- Mn4Li12SO11 (Amm2): PET-OMat-S (machine-learned potential) (remark: not the ground state) atomic volume 11.1 A^3/atom